orthorhombic BaPd₂Ge₃ in Cmcm was studied in r²SCAN, where its average Bader charge of Ba equals 1.31 e, its average Bader charge of Pd equals -0.50 e and its average Bader charge of Ge equals -0.10 e. tetragonal Ba₂ScPd₇P₃ in I-4m2 was studied in r²SCAN, where its imaginary part of the dielectric constant due to interband transitions at 0.5 eV equals 63, its imaginary part of the dielectric constant due to interband transitions at 0.75 eV equals 25, its imaginary part of the dielectric constant due to interband transitions at 1 eV equals 20, its imaginary part of the dielectric constant due to interband transitions at 1.25 eV equals 15, its imaginary part of the dielectric constant due to interband transitions at 1.5 eV equals 16 and its imaginary part of the dielectric constant due to interband transitions at 2 eV equals 14. Within r2SCAN+rVV10, monoclinic Tl₂YP₂S₇ in C2/c is found to have an E_f of -0.89 eV/atom. Within r²SCAN, tetragonal BaNiPdSn₂ in I-4m2 is found to have an EFG V_zz (Ba) of -5.73 ×10²¹ V/m², a quadrupole asymmetry parameter for barium of 0.00, an absolute value of the nuclear quadrupole coupling constant of barium of 32.7 MHz, a highest Ba NQR frequency of 16.3 MHz, an EFG V_zz (Pd) of 3.37 ×10²¹ V/m² and a quadrupole asymmetry parameter for palladium of 0.00. cubic Th(BH₄)₃ in Fm-3c was studied in r²SCAN, where its Th 6d PDOS at E_F (states/eV/Th atom) equals 1.52, its Th 5f PDOS at E_F (states/eV/Th atom) equals 1.60, its B 2p PDOS at E_F (states/eV/B atom) equals 0.22 and its H 1s PDOS at E_F (states/eV/H atom) equals 0.010. monoclinic Pd₂Cu₃Zn in C2/m was studied in r²SCAN, where its optical dielectric constant (real part, 633 nm) equals -10 and its absorptive part ε_2 of the complex permittivity for 633 nm light equals 14. tetragonal AsTe in I4/mmm was studied in r2SCAN+rVV10, where its average Bader charge of As equals -0.01 e and its average Bader charge of Te equals 0.01 e. Within r2SCAN+rVV10 shifted to the HSE06 gap, trigonal In₂ZrF₆ in P-3m1 is found to have an ordinary refractive index at 589 nm of 2.48 and a refractive index for 589 nm light polarised parallel to the c-axis of 1.71. orthorhombic Ba₃SrPtBi₂ in Immm was studied in r2SCAN+rVV10, where its average volume per atom equals 42.0 Å³/atom. monoclinic Y₆NiSe₅ in C2/m was studied in r²SCAN, where its E_f equals -1.80 eV/atom. orthorhombic Au₄ZnIn in Imma was studied in r²SCAN, where its resistivity × MFP, worst axis equals 12.1 ×10⁻¹⁶ Ω m². Within r2SCAN+U shifted to the HSE06 gap, monoclinic Na₂Mn(AsO₄)(CO₃) in P2₁/m is found to have a long-wavelength refractive index of 1.73, an electronic part of the relative permittivity (ε_el) of 2.98, a refractive index at 589 nm of 1.83, a long-wavelength birefringence of 0.198, a birefringence at a wavelength of 589 nm of 0.292 and an optical absorption edge at 1 μm⁻¹ (direct transitions only) of 2.60 eV. Within r²SCAN, tetragonal La₂YGa₂ in P4/mbm is found to have an optical dielectric constant (real part, 633 nm) of -2.2 and an absorptive part ε_2 of the complex permittivity for 633 nm light of 10. Within r²SCAN, tetragonal Au₂MnAl in P4/mmm (remark: metallic, and in good metals electrons carry most of the heat) is found to have a Pugh's ratio B/G of 3.33, a longitudinal sound velocity v_L of 3.90 km/s, a shear wave velocity of 1.81 km/s, an average sound velocity of 2.03 km/s, a Debye temperature (Θ_D) of 240 K and a glass limit of κ_lat of 0.66 W/mK. monoclinic Cs₅InBr₆ in C2/m was studied in r2SCAN+rVV10, where its E_f equals -1.78 eV/atom. Within r²SCAN, tetragonal La₃Mg₂Zn in P4/mmm is found to have an average Bader charge of La of 0.80 e, an average Bader charge of Mg of -0.55 e and an average Bader charge of Zn of -1.31 e.